Computed values

rutile TiO2 with 2 Al for Ti and 1 O vacancy in 16 formula units, lowest arrangement found, (100) film at -2% biaxial strain, space group Cm, the ideal rutile cell's axes, single domain at 0 K and fixed strain
functional: r2SCAN+rVV10 with PBEsol's Born charges and ε∞
remark: this method missed its lab check; the rutile cell can't hold a distortion that may lower it; r2SCAN+rVV10 missed a lab check of how strain shifts anatase's soft mode; undoped rutile TiO2 comes out much too soft
out-of-plane induced polarization at 1 MV/cm (softer sense): 6.87 μC cm⁻²
energy density ∫E dP on charging to 1 MV/cm in the softer of the two out-of-plane directions: 3.40 J/cm³

Al-substituted rutile TiO₂ (8-f.u. supercell, 2 Al_Ti, 1 oxygen vacancy), lowest arrangement found, (100) film at -2% biaxial strain, space group P1, the ideal rutile cell's axes, single domain at 0 K and fixed strain
functional: r2SCAN+rVV10 with PBEsol's Born charges and ε∞
remark: this method missed its lab check; r2SCAN+rVV10 missed a lab check of how strain shifts anatase's soft mode; undoped rutile TiO2 comes out much too soft
out-of-plane induced polarization at 1 MV/cm (softer sense): 2.85 μC cm⁻²
energy density ∫E dP on charging to 1 MV/cm in the softer of the two out-of-plane directions: 1.45 J/cm³

Si-substituted anatase TiO₂ (1 Si on Ti sites per 8 formula units), (101) film at -2% biaxial strain, space group Cm, the ideal anatase cell's axes, single domain at 0 K and fixed strain
functional: DFT-PBEsol
remark: the same calculation in r2SCAN+rVV10 missed its lab check; r2SCAN+rVV10 missed a lab check of how strain shifts anatase's soft mode
out-of-plane induced polarization at 1 MV/cm (softer sense): 3.98 μC cm⁻²
energy density ∫E dP on charging to 1 MV/cm in the softer of the two out-of-plane directions: 1.99 J/cm³

SrTiO₃ perovskite, (110) film at -1% biaxial strain, space group Cm, pseudocubic axes a ≤ b, single domain at 0 K and fixed strain
functional: DFT-PBEsol
remark: the same calculation in r2SCAN+rVV10 missed its lab check; functionals disagree on whether it's polar; seems to include a switch that may be irreversible; the cell is polar, so this may be a frozen ferroelectric's response; its symmetry isn't settled; r2SCAN+rVV10 missed a lab check of how strain shifts anatase's soft mode; omits the quantum motion that keeps real SrTiO3 non-polar
out-of-plane induced polarization at 1 MV/cm (softer sense): 35.83 μC cm⁻²
energy density ∫E dP on charging to 1 MV/cm in the softer of the two out-of-plane directions: 4.86 J/cm³